compound & symmetry & functional & remark & maximum zone-center phonon frequency (no LO-TO splitting) [1/cm] \\
\hline
In2ScYN4 & Cm & SevenNet-0 (machine-learned potential) & without LO-TO splitting & 542 \\
MnFe2 & Fmmm & PET-OMat-S (machine-learned potential) & without LO-TO splitting & 278 \\